Simulation summary

With r²SCAN+U, we obtain for CrTaO4 (P2/c) a minimum tantalum–oxygen bond distance d$_{min}$ of 1.91 angstrom and a minimum chromium–oxygen bond distance d$_{min}$ of 1.99 angstrom. With r2SCAN meta-GGA, we obtain for La3Co2Cu4 (C2/m) a minimum cobalt–copper bond distance d$_{min}$ of 2.39 angstrom, a minimum lanthanum–cobalt bond distance d$_{min}$ of 3.05 angstrom and a minimum lanthanum–copper bond distance d$_{min}$ of 3.07 angstrom. With r2SCAN meta-GGA, we obtain for PrMgNi4H4 (Pmn2_1, #31) a minimum nickel–hydrogen bond distance d$_{min}$ of 1.62 angstrom, a minimum magnesium–hydrogen bond distance d$_{min}$ of 2.17 angstrom and a minimum praseodymium–hydrogen bond distance d$_{min}$ of 2.39 angstrom. With r2SCAN meta-GGA, we obtain for Al$_5$Ni$_2$Sr (Immm) a minimum nickel–aluminum bond distance d$_{min}$ of 2.27 angstrom and a minimum strontium–nickel bond distance d$_{min}$ of 3.31 angstrom. Calculations on RhCa$_5$ (C2/m) with r2SCAN meta-GGA yield a minimum calcium–rhodium bond distance d$_{min}$ of 2.87 angstrom and a NN Ca–Ca separation of 3.36 angstrom. With r²SCAN+U, we obtain for WPO$_5$ (P2$_1$2$_1$2$_1$) a minimum phosphorus–oxygen bond distance d$_{min}$ of 1.50 angstrom and a minimum tungsten–oxygen bond distance d$_{min}$ of 1.81 angstrom. Calculations on Fe$_2$Zr$_5$ (C2/c) with r2SCAN meta-GGA yield a minimum zirconium–iron bond distance d$_{min}$ of 2.47 angstrom. With r2SCAN meta-GGA, we obtain for PdNi$_3$ZrHf$_2$As$_4$ (Pm) a minimum nickel–arsenic bond distance d$_{min}$ of 2.38 angstrom, a minimum palladium–arsenic bond distance d$_{min}$ of 2.46 angstrom, a minimum zirconium–arsenic bond distance d$_{min}$ of 2.60 angstrom and a minimum hafnium–arsenic bond distance d$_{min}$ of 2.70 angstrom. Calculations on FeHf$_3$Ge$_3$ (C2/m) with r2SCAN meta-GGA yield a minimum iron–germanium bond distance d$_{min}$ of 2.32 angstrom, a NN Ge–Ge separation of 2.57 angstrom and a minimum hafnium–germanium bond distance d$_{min}$ of 2.69 angstrom. With r2SCAN meta-GGA, we obtain for Pb$_2$AlZr$_5$ (I4/mcm) a NN Al–Al separation of 2.79 angstrom, a NN Zr–Zr separation of 2.79 angstrom, a minimum zirconium–aluminum bond distance d$_{min}$ of 2.91 angstrom and a minimum zirconium–lead bond distance d$_{min}$ of 2.98 angstrom. Calculations on Pd$_2$MgP (Pnma) with r2SCAN meta-GGA yield a minimum palladium–phosphorus bond distance d$_{min}$ of 2.39 angstrom and a minimum magnesium–phosphorus bond distance d$_{min}$ of 2.69 angstrom. With r²SCAN+rVV10, we obtain for BiIn$_2$IrLa (P4/mmm) a minimum iridium–indium bond distance d$_{min}$ of 2.57 angstrom, a minimum lanthanum–iridium bond distance d$_{min}$ of 2.72 angstrom and a minimum lanthanum–bismuth bond distance d$_{min}$ of 3.63 angstrom. Calculations on CuY$_3$ (Immm) with r2SCAN meta-GGA yield a minimum yttrium–copper bond distance d$_{min}$ of 2.89 angstrom. Calculations on Al$_4$CoFe$_2$ (I4/mmm) with r2SCAN meta-GGA yield a minimum cobalt–aluminum bond distance d$_{min}$ of 2.49 angstrom and a minimum iron–aluminum bond distance d$_{min}$ of 2.49 angstrom. Calculations on CoScC (P4$_2$/mmc) with r2SCAN meta-GGA yield a minimum cobalt–carbon bond distance d$_{min}$ of 1.78 angstrom and a minimum scandium–carbon bond distance d$_{min}$ of 2.35 angstrom. With r2SCAN meta-GGA, we obtain for La2RuPt (P4/mmm) a minimum lanthanum–ruthenium bond distance d$_{min}$ of 3.09 angstrom and a minimum lanthanum–platinum bond distance d$_{min}$ of 3.15 angstrom.